Crystal & Symmetry & Case & Theory & Remark & Electron affinity [eV] \\
\hline
Ba2 F3 H1 (11-20) surface & R3m & film 6.6 angstroms in thickness & PBEsol & - & 0.72 \\
Ge1 N4 Si2 (010) surface & P2$_1$/m & film 5.9 angstroms in thickness & PBE & - & 4.59 \\
thallium monoselenide (101) surface & I4/mcm & film 7.8 angstroms in thickness & PBE & - & 4.24 \\
Bi2Sb2Se3Te3 & - & sheet & PBEsol & doubtful & 4.81 \\
diindium pentatelluride & - & 2D sheet & r²SCAN+D3(BJ) & - & 3.84 \\
As1 Ga1 In1 N1 (11-20) surface & P3m1 & film 5.6 angstroms in thickness & PBEsol & - & 4.70 \\
Bi4S3Te3 & Cm & sheet, 1 layer & LDA & doubtful & 4.51 \\
potassium fluoride (110) surface & Fm-3m & film 3.8 angstroms in thickness & r²SCAN+D3(BJ)-ATM & - & 0.49 \\
ordered Ge$_{0.5}$Si$_{0.5}$O$_2$ (100) surface & Cmmm & film 6.1 angstroms in thickness & r²SCAN+D3(BJ)-ATM & - & 4.44 \\
Ag3 Cl5 Na2 (010) surface & C2/m & film 5.9 angstroms in thickness & r2SCAN & - & 2.98 \\
Cl1 F1 Li2 (11-20) surface & P3m1 & film 14.2 angstroms in thickness & r2SCAN & - & 1.49 \\
CuPt-ordered InP$_{0.5}$As$_{0.5}$ (11-20) surface & R3m & film 6.3 angstroms in thickness & HSE06 & - & 4.29 \\